First-principles data

Q: What does DFT (PBE) give for ordered Sc₀.₅In₀.₅N in P4/mmm (under uniaxial strain of +1.5% in the [001] direction, other dimensions fixed) (remark: doubtful: the gap is so narrow that the bands may be inverted)?
A: The effective mass of electrons is 0.08 m₀.

Q: What does GLLB-SC give for GaAl₂N₃ in P3m1 (biaxially strained by -3% in the (0001) plane)?
A: The effective mass of electrons is 0.33 m₀.

Task: estimate the DFT-LDA result for Sr₂ZrHfO₆ in Amm2.
Answer: effective mass of electrons 0.65 m₀

Task: estimate the DFT (PBEsol) result for Sn2GeSiO8 in C2 (-1.5% biaxial strain in the (001) plane, other dimensions held).
Answer: effective mass of electrons 0.45 m₀